ωB97M-V//ωB97X-D3(BJ) gives dissociative ionization of gas-phase SbBr2 by electron impact to give SbBr⁺ + Br + 2e⁻ (remark: not checked against measurements) a thermochemical reaction threshold ΔE(0 K) of 10.80 eV.
r²SCAN-D4//ωB97X-D3(BJ) predicts that the electron-induced dipolar dissociation of gaseous MoO2Br2 into Br⁻ and MoO2Br⁺ (remark: not checked against measurements) has a thermochemical reaction threshold ΔE(0 K) of 9.54 eV.